Compound  Space group  Functional  Result
CeZnZr₃N₆  Cmc2₁  r2SCAN  bulk modulus 186 GPa
ZnRhO₃  C2/m  r2SCAN  largest atomic moment 0.46 μB; magnetisation 0.21 T; size of the spin polarisation at Fermi level 93 %